- lanthanum iron aluminum oxide La3FeAl2O9 (space group Cmmm), uniaxial [010] strain of +1.6%, laterally clamped: DFT (r2SCAN) computed band gap 0.4 eV
- iron cobalt aluminum carbide Fe2CoAlC (space group P4/mmm), pressurized to 6 GPa: DFT (LDA) net moment 0.1 μB per atom